1. CaPd4In2 in I4/mcm, (100) surface, 7.9 Å film: HSE06 hybrid DFT (remark: doubtful) density of electronic states g(E) within roughly 0.2 eV on either side of the Fermi level 0.352 states/eV per atom
2. cubic CoZnSb in F-43m, neutral Sb interstitial (Sb_{i}), 24-atom supercell, elemental reference states: r2SCAN meta-GGA energy of formation 1.79 eV
3. CrAg7 in Fm-3m, neutral Ag vacancy (next to 10 Ag and 2 Cr), 32-atom cell: r2SCAN meta-GGA average outward breathing displacement of the defect's nearest neighbours -0.036 Å, displacement d_max of the most displaced host atom 0.050 Å
4. Mg2Hg2ZnS5 in Cm, Te substituting for S (next to 2 Hg, 1 Mg and 1 Zn), 1 in 15: HSE06 hybrid DFT calculated largest gap near E_F 1.889 eV, calculated energy gap between occupied and unoccupied states 1.889 eV
5. CsTiTe2 in C2/c, neutral Ti vacancy, 32-atom cell: DFT-LDA total spin moment m_s of the cell 4 μ_B, largest local spin magnetic moment μ_spin 1.143 μ_B
6. RuCo2Al in Fm-3m, (110) surface, 8.2 Å film: DFT-LDA work function Φ 5.18 eV
7. tetragonal La2Rh3NiAs4 in P-4m2: PET-OMat-S (machine-learned potential) bulk modulus B 122 GPa
8. hexagonal Ta3VN4 in P-6m2, neutral Ta vacancy (Vac_{Ta}) (site 2 of 2), calculated in a cell of 32 atoms: r2SCAN meta-GGA average outward breathing displacement of the defect's nearest neighbours 0.064 Å, displacement d_max of the most displaced host atom 0.143 Å